DFT results

Compound, Space group, Case, Functional, Remark, Result
Pb₂Sn₂MgSe₅, R3m, -, DFT (r2SCAN), -, density 6.619 g/cm³; mean distance to the nearest neighbour 2.958 Å; lattice constant a 4.222 Å; lattice constant c 52.22 Å; mean distance from the Se site to its 6 nearest neighbours 2.998 Å
PbSnBeSe₃, I4mm, -, HSEsol, doubtful: the gap is so narrow that the bands may be crossed or inverted, computed smallest direct gap 0.807 eV
Mo₂In₂C, P6₃/mmc, "(0001) biaxial strain, ε = -1%", BEEF-vdW, -, "density of states within about 0.2 eV of the Fermi level 0.488 states/eV per atom; energy relative to the unstrained cell 2.919 meV/atom; mean in-plane stress, positive in tension -2.662 GPa"
MnSb₄Se₇, C2/m, ↑↑↓ spin order, hybrid DFT (HSE06), -, magnetic moment 0.14 μB per atom